Simulation summary

formula & theory & remark & adsorption energy from the free atom (negative if bound) [eV] \\
\hline
isolated Fe atom adsorbed on diamond(111) capped by a full monolayer of H, one per top C atom & PBEsol & the same calculation in r2SCAN+rVV10 missed its lab check on metal adatoms & -0.264 \\
Si monomer on bare InAs(110) & rev-vdW-DF2 & not checked against measurements; the adatom is metastable, as it's lower once it enters or rearranges the surface & -2.901 \\
isolated Os adatom on O-terminated TiN(111) (a full O monolayer in place of the next N layer) & rev-vdW-DF2 & the same calculation in r2SCAN+rVV10 missed its lab check on metal adatoms; the adatom is metastable, as it's lower once it enters or rearranges the surface; an idealized termination & -3.236 \\
lone Co adatom on the W-alloyed Ru(0001) surface, with W in 25% of top-layer sites & RPBE & the same calculation in r2SCAN+rVV10 missed its lab check on metal adatoms; the added element's arrangement is assumed & -3.684 \\
isolated Mo adatom on Pt(111) under 1.5% biaxial tensile strain & r2SCAN+rVV10 & this method missed its lab check on metal adatoms; the slab's magnetism may be an artefact & -4.779 \\
a single Ag adatom on bare α-quartz SiO2(0001), closed by siloxane bridges & r2SCAN+rVV10 & this method missed its lab check on metal adatoms & -0.226 \\
a single Co adatom on Cu(111) with a quarter monolayer of N & r2SCAN+rVV10 & this method missed its lab check on metal adatoms; the adatom is metastable, as it's lower once it enters or rearranges the surface; functionals disagree on its spin; the added element's arrangement is assumed & -5.219 \\
C monomer on bare InP(110) & HSE06+D3(BJ)//r2SCAN+rVV10 & not checked against measurements; the adatom is metastable, as it's lower once it enters or rearranges the surface & -3.938 \\
lone W adatom on the Zn-alloyed Ta(110) surface, with Zn in 25% of top-layer sites & PBEsol & the same calculation in r2SCAN+rVV10 missed its lab check on metal adatoms; the added element's arrangement is assumed & -7.060 \\
isolated Au adatom on Ti(0001) under 3% biaxial tensile strain & r2SCAN+rVV10 & this method missed its lab check on metal adatoms & -4.445 \\
isolated Sn atom adsorbed on the basal plane of single-layer 1T-PtSe$_{2}$ & PBEsol & the same calculation in r2SCAN+rVV10 missed its lab check on metal adatoms & -1.983 \\
Ag monomer on bare TiC(100) & r2SCAN+rVV10 & this method missed its lab check on metal adatoms & -1.813 \\
single Mn atom adsorbed on bare Si(100) in the p(2×2) asymmetric-dimer reconstruction & r2SCAN+rVV10 & this method missed its lab check on metal adatoms; the adatom is metastable, as it's lower once it enters or rearranges the surface; functionals disagree on its spin & -3.006 \\
a single H adatom on monolayer 1T-ZrS2 & HSE06+D3(BJ)//r2SCAN+rVV10 & not checked against measurements; the program warned about an electronic state; may depend on the cell and k-mesh & -1.386 \\
individual Pd atom on the (110) surface of Rh & r2SCAN+rVV10 & this method missed its lab check on metal adatoms; the slab's magnetism may be an artefact & -4.444 \\
a single F adatom on Au(100) & PBEsol & not checked against measurements & -3.375 \\
Nb monomer on bare RuAl(110) & rev-vdW-DF2 & the same calculation in r2SCAN+rVV10 missed its lab check on metal adatoms & -6.871 \\
one Ag adatom on adsorbate-free anatase TiO$_{2}$(101) & PBEsol & the same calculation in r2SCAN+rVV10 missed its lab check on metal adatoms & -1.162 \\
individual Ge atom on the (100) surface of Ag & RPBE & not checked against measurements & -3.010 \\
isolated Re atom on pristine W$_{2}$N(001) (tetragonal, prototype β-Mo$_{2}$N) & r2SCAN+rVV10 & this method missed its lab check on metal adatoms; the adatom is only metastable, as it can enter the surface; the adatom is metastable, as it's lower once it enters or rearranges the surface; functionals disagree on its spin; the slab's magnetism may be an artefact; the surface is metastable, as it has a lower form & -5.744 \\
Nb monomer on bare NiAl(110) & rev-vdW-DF2 & the same calculation in r2SCAN+rVV10 missed its lab check on metal adatoms & -4.816 \\
single Na adatom on 4H-SiC(0001), with one H on each top Si atom & rev-vdW-DF2 & the same calculation in r2SCAN+rVV10 missed its lab check on metal adatoms & -0.253 \\
individual Ti atom on the (110) surface of V & PBEsol & the same calculation in r2SCAN+rVV10 missed its lab check on metal adatoms & -5.447 \\
individual P atom on the (110) surface of Nb & r2SCAN+rVV10 & not checked against measurements & -5.797 \\
individual Zr atom on the (100) surface of W & RPBE & the same calculation in r2SCAN+rVV10 missed its lab check on metal adatoms & -6.387 \\
a single Ir adatom on Os(0001) & r2SCAN+rVV10 & this method missed its lab check on metal adatoms & -6.550 \\
Si_1 on monolayer MoSe$_{2}$ & HSE06+D3(BJ)//r2SCAN+rVV10 & not checked against measurements; functionals disagree on its spin & -1.522 \\
As monomer on bare GaAs(110) & HSE06+D3(BJ)//r2SCAN+rVV10 & not checked against measurements & -2.028 \\
individual In atom on the (211) surface of Mo & RPBE & the same calculation in r2SCAN+rVV10 missed its lab check on metal adatoms & -3.022 \\